formula; symmetry; case; theory; remark; defect formation energy [eV]
Au₁₂Cu₃Zn; P4/mmm, tetragonal; neutral Cu_{Au} defect (site 5 of 5), pure-element reservoirs, 32-atom supercell; AM05; doubtful: it includes the strain energy of another functional's geometry; 0.19
Ta3WCo8; P3m1; neutral Ta vacancy (next to 12 Co, 3 Ta and 1 W), 36-atom cell, from the pure elements; HSE06 hybrid DFT; doubtful: it includes the strain energy of another functional's geometry; -11.67